First-principles data

An O atom (bonded to 3 In; 3.10 Å from the defect) at an O vacancy with one H 2.1 Å away (charge -1; as H on metal; the missing O was bonded to 3 In; the metals nearest to the vacant site are In at 1.6 Å, In at 1.8 Å, In at 2.1 Å, In at 3.6 Å and In at 3.8 Å) in In2O3 in the amorphous state was studied in r2SCAN meta-GGA (remark: not checked against measurements; a learned potential made the glass; it may ionize in a larger cell; metals trap two of the electrons, and in HSE06 such forms are almost never as stable as charge +1; without the cell's charged background, about 0.2 eV higher per unit of positive charge; with the core hole its sign may differ), where its initial-state oxygen 1s core-electron binding energy minus its mean value in the film without defects equals -0.72 eV and its initial-state O 1s core-level shift (CLS) from the same atom's binding energy in the pristine structure equals -0.16 eV.
the Al-O bond-breaking reaction in wet etching of Al silicate by aqueous NH3 (cluster model Al(OH)2(H2O)-OSi(OH)3) (3 added explicit waters, c(etchant) = 1 mol/L, via initial addition of the new group to the metal) was studied in r²SCAN-D4/SMD//B3LYP-D4 (remark: this method missed its lab check; includes the metal's uptake of water; the metal may hold too few waters; forms with a further bridge, which can be much lower, were left out), where its relative Gibbs energy of intermediate 1 (bond intact, new group other than H2O on the metal center, 25 °C, separated reactants = 0) equals -28.2 kJ mol⁻¹.
Within LDA on r²SCAN+rVV10 geometries, a free-standing HfO2 slab (parent phase: polar orthorhombic Pca21, orientation: (101), cation layers: 8) (polar along c, each face carrying 1 HF per 36 Å² surface cell) (remark: not checked against measurements; includes the effect of the field from its faces' net charge; the bare film is only metastable; it may have no barrier to the lower form; only metastable) is found to have a binding energy per adsorbed HF relative to the pristine film (negative for favorable binding) of -3.089 eV.
Cu at the Mo(110)/TaN(0001) coincidence interface with N-terminated WC-type TaN (A = 1.05 nm² per solute, coincidence lattice of 15:14 surface meshes, azimuthal rotation 0.4°, TaN strained by 1.4% and -0.7%) was studied in RPBE (remark: the same calculation in r2SCAN missed its lab check; an idealized interface, with no sites tried inside the TaN; the fracture surfaces are metastable), where its ΔW_sep per solute atom (Rice-Wang), solute on the TaN fracture surface, negative for embrittlement equals -0.09 eV.